We ran HSE on orthorhombic BaSrZrS2Te2 [Cmcm, #63] and found that its average bond length from Sr to its 9 closest atoms is 3.466 Å.

When orthorhombic BaSr3Sn2O8 [Amm2, #38] is calculated with HSE, the average bond length from Sr to its 9 closest atoms is 2.781 Å.

When BaSr3Zr2S4Te4 [Amm2] is calculated with HSE, the average bond length from Sr to its 9 closest atoms is 3.448 Å.

We ran r²SCAN on orthorhombic BaSr3Mg4Ag4 [Amm2, #38] and found that its average bond length from Sr to its 9 closest atoms is 3.535 Å.